CH3C(CH2)NH2* → CH2C(CH2)NH2* + H* on the Al-terminated NiAl(100) surface by harmonic transition-state theory on r2SCAN+rVV10//rev-vdW-DF2 (remark: the same calculation in rev-vdW-DF2 missed its lab check on barriers; a much lower path may exist) → log10 of the forward rate constant in s⁻¹ (200 °C) -0.4, log10 of the forward rate constant in s⁻¹ (300 °C) 2.0, log10 of the forward rate constant in s⁻¹ (400 °C) 3.7, log10 of the backward rate constant in s⁻¹ (300 °C, per site at unit coverages) 2.0, log10 of the reaction probability per collision from the gas (300 °C) 0.0
divanadium nitride (V2N) (#162), vacancy-mediated migration of Na, at a V lattice site with a paired V vacancy, rich limits bounded by the pure elements or by spontaneously forming vacancies, no competing compounds included by r²SCAN (remark: this method missed its lab check; diffusion in real samples may be far faster) → activation energy of diffusion with equilibrium vacancies (V-rich) 5.10 eV, activation energy of diffusion with equilibrium vacancies (N-rich) 3.45 eV
Cu(100)-supported Fe5 cluster, minimum-energy configuration found, non-reacted with the surface by r2SCAN+rVV10 (remark: this method missed its lab check) → binding energy per atom against isolated adatoms (positive if bound) 0.65 eV, energy to detach one atom as an isolated adatom 0.74 eV, energy per atom relative to the bulk metal 1.06 eV, binding energy per atom against free atoms (positive if bound) 3.83 eV, energy to split into adsorbed clusters of 3 and 2 atoms 1.17 eV
hydrogenated amorphous SiC with 42 atomic percent hydrogen (simulated as Si40C44H60), reaction Si-Si + CH3OH → Si-OCH3 + H-Si of one molecule with one Si-Si bond, one typical site, d(Si–Si) = 2.47 Å, attacked Si bound to 3 C + 1 Si, leaving Si to 3 C + 1 Si, ∠(attacked–leaving–neighbor) = 101°, 110°, 119° by r2SCAN on r2SCAN+rVV10 geometries (remark: not checked against measurements; the glass is a bond-switching model) → energy of the molecule beside the bond before it reacts (relative to the free gas and the empty glass) 2.40 eV
cleavage of the Si–C bond of Si(OH)F2–CH3, a molecular model of a low-κ organosilicate dielectric, by a pair of HF molecules in water, associative reaction path, 1 M etchant as a preformed complex, 3 added explicit waters by PBE0-D3(BJ)/SMD//B3LYP-D4 (remark: this method missed its lab check; the change with temperature is unreliable; B3LYP-D4 and ωB97M-V disagree, so the saddle may be misplaced) → log10 of the Eyring rate per bond in s⁻¹ (80 °C, 1 mol/L of preassociated etchant) -11.0
Co (Fm-3m), Nb on Co's site by RPBE (remark: this method missed its lab check) → relaxation volume 6.1 Å³, slope of the formation energy with tensile biaxial strain in the (111) plane -105 meV/%, slope of the formation energy with tensile strain under uniaxial stress along [100] -19 meV/%
an extra Nb atom in amorphous NbN, relaxed from the largest voids, mean over sites by RPBE on r2SCAN geometries (remark: the same calculation in r2SCAN missed its lab check; a learned potential made the glass; an estimate, as the glass settled further at some sites; the glass settled further at some sites; other atoms move most in some hops; single hops understate the barrier to diffusion) → solution energy at the easiest hop's saddle (against bulk Nb) 1.99 eV
hafnon (hafnium silicate), Zn_Hf, spin magnetic moments of 1 and 0 μB in charge states +1 and 0, respectively by HISS (remark: the same atoms are lower as another defect; from an extrapolated curve; such barriers missed their lab check, and real ones can be far lower) → classical capture barrier from the configuration-coordinate curves (hole capture at charge 0) 0.04 eV, Marcus capture barrier (hole capture at charge 0) 0.04 eV
monoclinic β-Ga2O3 (C2/m) with 4.17% of the Ga atoms replaced by V (1.6×10²¹ cm⁻³), ordered neutral dopants, site CN = 6 (O neighbors), undoped-host lattice (r2SCAN), site sym. m, w/o SOC by r²SCAN (remark: not checked against measurements) → dopant scattering potential for electrons (rms matrix element times cell volume, between states 0.67 Å⁻¹ apart and 1.21 eV from the band edge) 44 eV Å³
tantalum hemicarbide (Ta2C) (#164), N trapped at a vacancy of Ta, N at Ta vacancy, 5 Ta and 1 C neighbours, host C displaced off lattice sites, vacancy formation included, N2 gas and elemental Ta references by RPBE on rescaled r2SCAN geometries (remark: not checked against measurements) → solution energy (without zero-point energy) 3.23 eV, solution energy (with zero-point energy from r2SCAN) 3.26 eV
VN (P-6m2), Bi migration by the vacancy mechanism, on V's site, paired with a vacancy of V by r²SCAN (remark: a structure wasn't relaxed in its final electronic state) → Bader charge of Bi (in the lowest state) 1.41 e, magnetic moment of Bi (in the lowest state) 0 μB, relaxation volume (in the lowest state) 10.6 Å³, shortest Bi-N distance (in the lowest state) 2.18 Å, shortest Bi-V distance (in the lowest state) 2.80 Å
alpha-Al2O3 (R-3c), Cl on O's site next to Zr on Al's site, charge 0, spin 1, about C1 symmetry, nucleus: O with 3 Al at 1.79 to 1.90 Å and 1 Zr at 2.11 Å, 2.11 Å from the atom with the most spin by r2SCAN on HSE06 geometries (remark: the ground state is unsure) → quadrupole coupling eQVzz/h of ¹⁷O 2.24 MHz, net spin on the atom (in its Voronoi cell) 0.090 electrons
amorphous In-Zn oxide (In:Zn = 1:2), O atom (bonded to 4 Zn; 3.85 Å from the defect) at two interstitial H from a split H2 (charge 0; as one H on metal and a hydroxyl; the metals nearest to either H are Zn at 1.6 Å, Zn at 2.4 Å, Zn at 2.4 Å, Zn at 2.5 Å and In at 2.6 Å) by r²SCAN (remark: not checked against measurements; a learned potential made the glass; with the core hole its sign may differ) → initial-state O 1s binding-energy shift (relative to its element's mean in the defect-free film) -0.17 eV, initial-state O 1s binding-energy shift (relative to the same atom without the defect) 0.03 eV
BPSG oxide with atomic ratios B/Si = 3/14 and P/Si = 2/14 (simulation cell Si28B6P4O75), reaction Si-O + HCl → Si-Cl + H-O of one molecule with one Si-O bond, scission of a representative 1.6 Å bond, with 4 O around the attacked silicon and 2 Si subtending 138° at the leaving oxygen by r2SCAN on r2SCAN+rVV10 geometries (remark: not checked against measurements; the glass is a bond-switching model) → energy of the molecule beside the bond before it reacts (relative to the free gas and the empty glass) -0.16 eV
Ti(0001)/w-Al0.86Sc0.14N(0001)/Ti(0001) junction in short circuit, 8 cation planes thick, ordered alloy with zigzag chains of the rarer cation, hcp Ti strained to fit the film, single domain, at the interface that the polarization points away from by r2SCAN+rVV10 (remark: not checked against measurements; an interface reacted) → areal density of contacts from the film's Sc to the electrode's Ti 8.2 per nm², shortest length of contacts from the film's Sc to the electrode's Ti 2.81 Å, mean length of contacts from the film's Sc to the electrode's Ti 3.25 Å
adlayer of atomic Cu on Al/Cu-terminated θ-CuAl2(101), cell cross-section 1.41 nm^2 by RPBE//rev-vdW-DF2 (remark: not checked against measurements; lies above a mixture of thinner and denser layers in rev-vdW-DF2) → mean formation energy per adsorbate (2.1 per nm², against Cu(s)) -0.20 eV